PBEsol gives cadmium(II) selenide (100) in Pmmn (slab thickness = 10.8 Å) a surface energy of 0.30 J/m2.
EAM (force field) predicts that PtNiCu3 (010) in Imm2 (slab thickness = 3.5 Å) has a surface energy of 2.04 J/m2.
r²SCAN gives the (100) surface of Ni2InSn2 in Pmmn (4.4 Å film) a surface energy of 0.82 J/m2.
r²SCAN predicts that Sr2SbBr (001) in I41/amd (slab thickness = 10.0 Å) has a surface energy of 0.34 J/m2.
HISS predicts that Ag2TlAsS4 (001) in I222 (slab thickness = 12.1 Å) (remark: doubtful: it includes the strain energy of another functional's geometry) has a surface energy of 0.14 J/m2.
PBEsol gives BaZn2AlSn (100) in I4mm (slab thickness = 11.5 Å) a surface energy of 0.82 J/m2.
PBEsol gives the (110) surface of Pt4Ni5 in C2/m (10.0 Å film) a surface energy of 2.58 J/m2.
SOGGA predicts that NbW (010) in Amm2 (slab thickness = 9.6 Å) (remark: doubtful: it includes the strain energy of another functional's geometry) has a surface energy of 3.72 J/m2.
r²SCAN gives Fe4Ni (10-11) in R-3m (slab thickness = 4.2 Å) a surface energy of 2.38 J/m2.
TM predicts that Mg3PtPd2Ga3 (10-10) in P-62m (slab thickness = 12.0 Å) (remark: doubtful: it includes the strain energy of another functional's geometry) has a surface energy of 1.47 J/m2.
r2SCAN+rVV10 gives CdSnZn2Te4 (100) in I-4 (slab thickness = 9.8 Å) a surface energy of 0.38 J/m2.
PBEsol gives Y3RhPd2In2Sn (010) in Amm2 (slab thickness = 13.2 Å) a surface energy of 1.48 J/m2.
PBEsol gives the (110) surface of Ru2PtNiAl4 in P4mm (10.6 Å film) a surface energy of 2.02 J/m2.
WC predicts that Ag5Cu3 (100) in I4mm (slab thickness = 7.9 Å) (remark: doubtful: it includes the strain energy of another functional's geometry) has a surface energy of 1.40 J/m2.
PET-OMat-S (machine-learned potential) gives the (110) surface of Hf2CuGe in P21/m (9.0 Å film) a surface energy of 2.00 J/m2.
HSE06 gives the (001) surface of CaIn3Bi2 in C2/c (13.2 Å film) (remark: doubtful: it includes the strain energy of another functional's geometry) a surface energy of 0.39 J/m2.
HSE06 predicts that the (100) surface of KMnTe2 in I-4m2 (8.5 Å film) (remark: doubtful: it includes the strain energy of another functional's geometry) has a surface energy of 0.19 J/m2.
SevenNet-l3i5 (machine-learned potential) gives Pt4NiCu5 (110) in C2/m (slab thickness = 10.9 Å) a surface energy of 1.86 J/m2.
EAM (force field) gives Ta2W3Mo4 (11-20) in P-3m1 (slab thickness = 4.5 Å) a surface energy of 2.29 J/m2.
MACE-MPA-0 (machine-learned potential) predicts that Ni3Ga2Al (110) in P4/mmm (slab thickness = 6.1 Å) has a surface energy of 1.13 J/m2.
PBEsol gives Cu3InSe4 (100) in I-42m (slab thickness = 14.0 Å) a surface energy of 0.72 J/m2.
PET-OMAD-S (machine-learned potential) gives WMoPt4 (110) in P4/mmm (slab thickness = 5.8 Å) a surface energy of 2.74 J/m2.
WC predicts that SrAg2Zn (11-20) in R-3m (slab thickness = 9.1 Å) (remark: doubtful: it includes the strain energy of another functional's geometry) has a surface energy of 0.80 J/m2.
PBEsol gives CoNiSi (110) in Pnma (slab thickness = 7.3 Å) a surface energy of 2.69 J/m2.
r2SCAN+SOC gives RhPtGe2 (010) in Pmn21 (slab thickness = 5.5 Å) (remark: doubtful: it includes the strain energy of another functional's geometry) a surface energy of 1.91 J/m2.
r²SCAN gives RuRh3 (100) in I4/mmm (slab thickness = 9.4 Å) a surface energy of 2.80 J/m2.
WC predicts that Ba2SrWO6 (010) in C2/m (slab thickness = 12.0 Å) (remark: doubtful: it includes the strain energy of another functional's geometry) has a surface energy of 0.89 J/m2.
r2SCAN+rVV10 predicts that MgCd3S3Se (010) in Cm (slab thickness = 4.1 Å) (remark: doubtful: it includes the strain energy of another functional's geometry) has a surface energy of 0.50 J/m2.
r²SCAN gives FrAgS (010) in Cmcm (slab thickness = 13.7 Å) a surface energy of 0.27 J/m2.
PBEsol predicts that AgZn4 (001) in I4/mmm (slab thickness = 9.6 Å) has a surface energy of 1.21 J/m2.
MACE-MPA-0 (machine-learned potential) predicts that AlB2As3 (100) in I-4m2 (slab thickness = 7.1 Å) has a surface energy of 0.64 J/m2.
PET-OMat-S (machine-learned potential) gives Co4Ni (010) in Immm (slab thickness = 5.2 Å) a surface energy of 2.58 J/m2.